Simulation summary

r2SCAN meta-GGA run on ZrTi3Ni12 (P4/mmm, No. 123) finished: spectral reflectance R(λ) at 450 nm = 67 %, spectral reflectance R(λ) at 550 nm = 63 %, spectral reflectance R(λ) at 633 nm = 69 %, spectral reflectance R(λ) at 650 nm = 69 %
r2SCAN meta-GGA run on La2RhPd3Ge4 (P-4m2, No. 115) finished: spectral reflectance R(λ) at 450 nm = 43 %, spectral reflectance R(λ) at 550 nm = 48 %, spectral reflectance R(λ) at 633 nm = 53 %, spectral reflectance R(λ) at 650 nm = 55 %
r2SCAN+rVV10 run on rocksalt HoSb finished: spectral reflectance R(λ) at 450 nm = 38 %, spectral reflectance R(λ) at 550 nm = 38 %, spectral reflectance R(λ) at 633 nm = 39 %, spectral reflectance R(λ) at 650 nm = 39 %
r2SCAN meta-GGA run on CaSc4Cu5 (P4/mmm, No. 123) finished: spectral reflectance R(λ) at 450 nm = 31 %, spectral reflectance R(λ) at 550 nm = 43 %, spectral reflectance R(λ) at 633 nm = 52 %, spectral reflectance R(λ) at 650 nm = 52 %
r2SCAN meta-GGA run on Sc4BBr5 (C2/m, No. 12) finished: spectral reflectance R(λ) at 450 nm = 17 %, spectral reflectance R(λ) at 550 nm = 22 %, spectral reflectance R(λ) at 633 nm = 28 %, spectral reflectance R(λ) at 650 nm = 30 %
r2SCAN meta-GGA run on In9Ga2Bi (P4/mmm, No. 123) finished: spectral reflectance R(λ) at 450 nm = 87 %, spectral reflectance R(λ) at 550 nm = 87 %, spectral reflectance R(λ) at 633 nm = 86 %, spectral reflectance R(λ) at 650 nm = 86 %
r2SCAN meta-GGA run on Ca4IrAg (C2/c, No. 15) finished: spectral reflectance R(λ) at 450 nm = 46 %, spectral reflectance R(λ) at 550 nm = 56 %, spectral reflectance R(λ) at 633 nm = 59 %, spectral reflectance R(λ) at 650 nm = 60 %
r2SCAN meta-GGA run on Mn2TiSi (P4/mmm) finished: spectral reflectance R(λ) at 450 nm = 50 %, spectral reflectance R(λ) at 550 nm = 52 %, spectral reflectance R(λ) at 633 nm = 53 %, spectral reflectance R(λ) at 650 nm = 53 %
r2SCAN meta-GGA run on V2Ir5Pd (Amm2) finished: spectral reflectance R(λ) at 450 nm = 70 %, spectral reflectance R(λ) at 550 nm = 67 %, spectral reflectance R(λ) at 633 nm = 65 %, spectral reflectance R(λ) at 650 nm = 65 %
r2SCAN meta-GGA run on Hf2PdSi2 (P4/mbm, No. 127) finished: spectral reflectance R(λ) at 450 nm = 46 %, spectral reflectance R(λ) at 550 nm = 46 %, spectral reflectance R(λ) at 633 nm = 50 %, spectral reflectance R(λ) at 650 nm = 51 %
r2SCAN meta-GGA run on HfMn2B2 (I4/mmm, No. 139) finished: spectral reflectance R(λ) at 450 nm = 55 %, spectral reflectance R(λ) at 550 nm = 54 %, spectral reflectance R(λ) at 633 nm = 55 %, spectral reflectance R(λ) at 650 nm = 55 %
r2SCAN meta-GGA run on Sr2Au (Pnma, No. 62) finished: spectral reflectance R(λ) at 450 nm = 56 %, spectral reflectance R(λ) at 550 nm = 69 %, spectral reflectance R(λ) at 633 nm = 65 %, spectral reflectance R(λ) at 650 nm = 65 %
r2SCAN+rVV10 run on PtSbTe (Pmn2_1, No. 31) finished: spectral reflectance R(λ) at 450 nm = 51 %, spectral reflectance R(λ) at 550 nm = 48 %, spectral reflectance R(λ) at 633 nm = 46 %, spectral reflectance R(λ) at 650 nm = 45 %
r2SCAN meta-GGA run on ZnGa8Al2 (C2/m) finished: spectral reflectance R(λ) at 450 nm = 88 %, spectral reflectance R(λ) at 550 nm = 87 %, spectral reflectance R(λ) at 633 nm = 88 %, spectral reflectance R(λ) at 650 nm = 88 %
r2SCAN meta-GGA run on Ca2AuSn (Amm2, No. 38) finished: spectral reflectance R(λ) at 450 nm = 49 %, spectral reflectance R(λ) at 550 nm = 46 %, spectral reflectance R(λ) at 633 nm = 52 %, spectral reflectance R(λ) at 650 nm = 53 %
r2SCAN meta-GGA run on K3Hg11 (Immm, No. 71) finished: spectral reflectance R(λ) at 450 nm = 57 %, spectral reflectance R(λ) at 550 nm = 46 %, spectral reflectance R(λ) at 633 nm = 46 %, spectral reflectance R(λ) at 650 nm = 47 %
r2SCAN meta-GGA run on Sc2Ir5Sn (Pbam, No. 55) finished: spectral reflectance R(λ) at 450 nm = 59 %, spectral reflectance R(λ) at 550 nm = 56 %, spectral reflectance R(λ) at 633 nm = 53 %, spectral reflectance R(λ) at 650 nm = 52 %
r2SCAN meta-GGA run on V6Ga2C (I4/mmm, No. 139) finished: spectral reflectance R(λ) at 450 nm = 52 %, spectral reflectance R(λ) at 550 nm = 53 %, spectral reflectance R(λ) at 633 nm = 55 %, spectral reflectance R(λ) at 650 nm = 56 %
r2SCAN meta-GGA run on YZn2Ga (Amm2) finished: spectral reflectance R(λ) at 450 nm = 58 %, spectral reflectance R(λ) at 550 nm = 57 %, spectral reflectance R(λ) at 633 nm = 56 %, spectral reflectance R(λ) at 650 nm = 56 %
r2SCAN meta-GGA run on Ta3PtN (Cmcm, No. 63) finished: spectral reflectance R(λ) at 450 nm = 54 %, spectral reflectance R(λ) at 550 nm = 57 %, spectral reflectance R(λ) at 633 nm = 55 %, spectral reflectance R(λ) at 650 nm = 55 %
r2SCAN meta-GGA run on Y6MgZn5 (Immm, No. 71) finished: spectral reflectance R(λ) at 450 nm = 50 %, spectral reflectance R(λ) at 550 nm = 49 %, spectral reflectance R(λ) at 633 nm = 51 %, spectral reflectance R(λ) at 650 nm = 51 %
r2SCAN meta-GGA run on ScPd2InGa2 (P-3m1, No. 164) finished: spectral reflectance R(λ) at 450 nm = 46 %, spectral reflectance R(λ) at 550 nm = 53 %, spectral reflectance R(λ) at 633 nm = 64 %, spectral reflectance R(λ) at 650 nm = 65 %
r2SCAN meta-GGA run on LaY2MgAu4 (R-3m, No. 166) finished: spectral reflectance R(λ) at 450 nm = 43 %, spectral reflectance R(λ) at 550 nm = 62 %, spectral reflectance R(λ) at 633 nm = 69 %, spectral reflectance R(λ) at 650 nm = 70 %
r2SCAN meta-GGA run on Ba2Mg4InSi3 (P-4m2, No. 115) finished: spectral reflectance R(λ) at 450 nm = 49 %, spectral reflectance R(λ) at 550 nm = 44 %, spectral reflectance R(λ) at 633 nm = 39 %, spectral reflectance R(λ) at 650 nm = 39 %
r2SCAN+rVV10 run on YSnTe3 (C2/m) finished: spectral reflectance R(λ) at 450 nm = 47 %, spectral reflectance R(λ) at 550 nm = 47 %, spectral reflectance R(λ) at 633 nm = 45 %, spectral reflectance R(λ) at 650 nm = 45 %
r2SCAN meta-GGA run on Zr4C2SbTe (P-6m2, No. 187) finished: spectral reflectance R(λ) at 450 nm = 39 %, spectral reflectance R(λ) at 550 nm = 43 %, spectral reflectance R(λ) at 633 nm = 53 %, spectral reflectance R(λ) at 650 nm = 54 %
r2SCAN meta-GGA run on Mg2NiRh (P4/mmm, No. 123) finished: spectral reflectance R(λ) at 450 nm = 55 %, spectral reflectance R(λ) at 550 nm = 63 %, spectral reflectance R(λ) at 633 nm = 64 %, spectral reflectance R(λ) at 650 nm = 65 %
r2SCAN meta-GGA run on Y2NiCu (Amm2, No. 38) finished: spectral reflectance R(λ) at 450 nm = 52 %, spectral reflectance R(λ) at 550 nm = 57 %, spectral reflectance R(λ) at 633 nm = 56 %, spectral reflectance R(λ) at 650 nm = 57 %
r2SCAN+rVV10 run on LaSbOTe2 (P4/nmm, No. 129) finished: spectral reflectance R(λ) at 450 nm = 41 %, spectral reflectance R(λ) at 550 nm = 50 %, spectral reflectance R(λ) at 633 nm = 53 %, spectral reflectance R(λ) at 650 nm = 52 %
r2SCAN meta-GGA run on LaNiPtZn (R3m) finished: spectral reflectance R(λ) at 450 nm = 53 %, spectral reflectance R(λ) at 550 nm = 59 %, spectral reflectance R(λ) at 633 nm = 60 %, spectral reflectance R(λ) at 650 nm = 61 %
r2SCAN meta-GGA run on Ti2PtCu (P4/mmm, No. 123) finished: spectral reflectance R(λ) at 450 nm = 48 %, spectral reflectance R(λ) at 550 nm = 51 %, spectral reflectance R(λ) at 633 nm = 57 %, spectral reflectance R(λ) at 650 nm = 59 %
r2SCAN meta-GGA run on Sc3Ru2PdIn3 (P-62m, No. 189) finished: spectral reflectance R(λ) at 450 nm = 52 %, spectral reflectance R(λ) at 550 nm = 49 %, spectral reflectance R(λ) at 633 nm = 50 %, spectral reflectance R(λ) at 650 nm = 50 %